Task: estimate the PBE result for Li$_{2}$CoTiO$_{4}$ (space group P$\bar{1}$).
Answer: cell volume per atom 9.0 Å³ per atom

Q: What does MACE-MPA-0 (machine-learned potential) give for Ba$_{3}$SrSn$_{4}$O$_{12}$ (space group Pmm2)?
A: The cell volume per atom is 14.4 Å³ per atom.